Simulation summary

| crystal | symmetry | functional | remark | result |
|---|---|---|---|---|
| Y6AgIn | I4/mmm | r²SCAN | - | net magnetization 0.00 μB/atom |
| Y₆MgSi₂Se₁₄ | P3 | r²SCAN | - | in-plane (ab) hole effective mass 1.7 mₑ; effective hole mass along the crystallographic c axis 4.0 mₑ |
| ZrTi₂NiIr₂Al₃ | Amm2 | r²SCAN | metallic, and in good metals electrons carry most of the heat | bulk/shear modulus ratio 1.97; compressional wave velocity 5.89 km/s; shear wave velocity 3.24 km/s; mean sound speed 3.61 km/s; θ_Debye 432 K; minimal lattice thermal conductivity (k_min) 1.1 W/mK |
| La2MnIr3Si4 | P-4m2 | r²SCAN | - | density of states at the Fermi energy including spin-orbit interaction 0.54 per eV per atom; E_coh with spin-orbit coupling 5.83 eV/atom |
| Zr₂MoIn | P4/mmm | r²SCAN | - | ⟨V_Bader⟩(Zr) 16.1 Å3; ⟨V_Bader⟩(Mo) 23.6 Å3; ⟨V_Bader⟩(In) 26.0 Å3 |
| La₂Ir₃Al₉ | Cmcm | r²SCAN | - | ⟨V_Bader⟩(La) 20.9 Å3; ⟨V_Bader⟩(Ir) 37.5 Å3; ⟨V_Bader⟩(Al) 10.0 Å3 |
| LaMgIn₃ | I4̄m2 | r²SCAN | - | La 5d PDOS per atom integrated over occupied states 2.1; DOS-weighted average of E − E_F over occupied La 5d states -1.92 eV; La 4f PDOS per atom integrated over occupied states 0.1; DOS-weighted average of E − E_F over occupied La 4f states -1.21 eV; In 5s PDOS per atom integrated over occupied states 1.1; DOS-weighted average of E − E_F over occupied In 5s states -6.37 eV |
| Zn3Ga4 | R-3 | r²SCAN | - | volume-specific absorption cross-section σ_abs/V of a small sphere in H₂O (400–700 nm) 2.3 μm²/μm³; volume-specific absorption cross-section σ_abs/V of a small sphere in H₂O (700–1350 nm) 0.54 μm²/μm³ |